Computed values

* FrAgS (Cmcm), (100) surface, 10.7 Å film: r²SCAN+SOC ionization potential 4.25 eV